First-principles data

With GGA-PBEsol, we obtain for Nb substituting for Zr (site 3 of 3) in Zr5C3N2 (space group C2/m) (1 in 15) a substitution energy of 1.10 eV.
Calculations on a Si_{As} center in Cu2HfAs2 (space group P-3m1) (substitution level 1/18) with r²SCAN+SOC (remark: doubtful: it includes the strain energy of another functional's geometry) yield a substitution energy of 0.46 eV.
With GGA-PBEsol, we obtain for H substituting for O (site 2 of 5) in Li4MoO5 (space group P-1) (1 in 20) a substitution energy of 4.01 eV.
Calculations on a Ti_{Ta} center (next to 2 Ir and 6 W) in Ta4W3Ir (space group Pmmm) (substitution level 1/16) with r²SCAN-L (remark: doubtful: it includes the strain energy of another functional's geometry) yield a substitution energy of -0.09 eV.
Calculations on Rh substituting for Fe in CoFe (space group Pm-3m) (1 in 16) with GGA-PBEsol yield a substitution energy of 0.34 eV.
With r²SCAN-L, we obtain for P substituting for As (next to 6 Ti) in TiNbCAs (space group P-6m2) (1 in 8) (remark: doubtful: it includes the strain energy of another functional's geometry) a substitution energy of -0.42 eV.
With DFT-LDA, we obtain for a Ni_{Si} center in CaRhSi (space group P4/nmm) (substitution level 1/8) (remark: doubtful: it includes the strain energy of another functional's geometry) a substitution energy of 2.33 eV.
Calculations on Se substituting for Te in AgGaSTe (space group I212121) (1 in 8) with r²SCAN+D3(BJ) yield a substitution energy of -0.51 eV.
With optB88-vdW, we obtain for a Mn_{Fe} center (site 2 of 2) in 6H-BaFeO3 (space group P6_3/mmc) (substitution level 1/6) (remark: doubtful: it includes the strain energy of another functional's geometry) a substitution energy of -1.25 eV.
With GGA-PBEsol, we obtain for an In_{Ge} center in Ti5Ge3 (space group P-31m) (substitution level 1/18) a substitution energy of 2.01 eV.
With BLYP, we obtain for a Ba_{Sr} center in SrCa2WN4 (space group Pmn2_1) (substitution level 1/4) (remark: doubtful: it includes the strain energy of another functional's geometry) a substitution energy of 0.34 eV.
Calculations on an Au_{Hg} center (site 1 of 4) in CdHg4Zn3Te8 (space group Cm) (substitution level 1/12) with optPBE-vdW (remark: doubtful: it includes the strain energy of another functional's geometry) yield a substitution energy of 0.40 eV.
With r²SCAN, we obtain for a Pd_{Co} center (12-fold site) in GdCo9Si2 (space group I4_1/amd) (substitution level 1/18) (remark: doubtful: it includes the strain energy of another functional's geometry) a substitution energy of -0.54 eV.
Calculations on P substituting for B in W2B (space group I4/mcm) (1 in 8) with HSE yield a substitution energy of 0.87 eV.
With DFT-LDA, we obtain for a Se_{As} center (site 6 of 6) in Ga8PAs6Sb (space group Pm) (substitution level 1/12) (remark: doubtful: it includes the strain energy of another functional's geometry) a substitution energy of 0.20 eV.
With MACE-MPA-0 (machine-learned potential), we obtain for a W_{Sn} center in fluorite-type PtSn2 (substitution level 1/16) a substitution energy of 2.30 eV.
Calculations on a Se_{P} center (site 2 of 6) in Ga2B2P3Sb (space group P1) (substitution level 1/12) with GGA-PBEsol (remark: doubtful) yield a substitution energy of 0.97 eV.
With BEEF-vdW, we obtain for an As_{Sb} center in ordered GaP0.75Sb0.25 (space group Amm2) (substitution level 1/4) a substitution energy of -0.86 eV.
Calculations on a Li_{Na} center in NaMgLaTeO6 (space group P2_1/m) (substitution level 1/4) with HSE (remark: doubtful: it includes the strain energy of another functional's geometry) yield a substitution energy of 0.14 eV.
With HSE, we obtain for Ni substituting for Ir in A15 V3Ir (space group Pm-3n) (1 in 8) a substitution energy of 2.19 eV.
With PET-MAD-S 1.6 (machine-learned potential), we obtain for Au substituting for Pd in Sc4PdNi3 (space group R-3m) (1 in 4) a substitution energy of 0.14 eV.
Calculations on Sb substituting for Pd (4-fold site) in Pd2Si (space group P31m) (1 in 18) with PET-OMat-S (machine-learned potential) yield a substitution energy of 3.31 eV.
Calculations on a Se_{Ge} center (6-fold site) in CaGe2O5 (space group Pbam) (substitution level 1/8) with HSE yield a substitution energy of 4.69 eV.
With vdW-DF-C09, we obtain for Ni substituting for Nb in 1T-NbS2 (space group P-3m1) (1 in 9) (remark: doubtful: it includes the strain energy of another functional's geometry) a substitution energy of 3.02 eV.